{"formula": "an adlayer of Al(CH3) on Al-terminated Ni2Al3(10-11)", "case": "1.21 nm² cell", "xc": "RPBE//rev-vdW-DF2", "remark": "not checked against measurements", "average formation energy per adsorbate at a coverage of 0.8 nm⁻², relative to bulk Al and gas-phase CH4 and H2 [eV]": 0.11, "average formation energy per adsorbate at a coverage of 4.1 nm⁻², relative to bulk Al and gas-phase CH4 and H2 [eV]": 0.21, "average formation energy per adsorbate at a coverage of 5.8 nm⁻², relative to bulk Al and gas-phase CH4 and H2 [eV]": 0.24, "average formation energy per adsorbate at a coverage of 8.3 nm⁻², relative to bulk Al and gas-phase CH4 and H2 [eV]": 0.40, "average formation energy per adsorbate at a coverage of 9.1 nm⁻², relative to bulk Al and gas-phase CH4 and H2 [eV]": 0.64, "average formation energy per adsorbate at a coverage of 9.9 nm⁻², relative to bulk Al and gas-phase CH4 and H2 [eV]": 0.84}